DFT results

rev-vdW-DF2 run on cyclo[CCCH₂CH₂CH(O)CCH₂CH]* + O* → cyclo[CCCH₂CH₂CH(O)CCHCH]* + OH* on Ir(100) finished: C-H distance in the transition state (breaking bond) = 1.38 Å, H-O distance in the transition state (forming bond) = 1.20 Å, magnitude of the transition state's imaginary frequency (rigid slab) = 1221 cm-1, net Bader charge on the adsorbate in the transition state = -1.48 e, zero-point correction to the forward barrier = -0.14 eV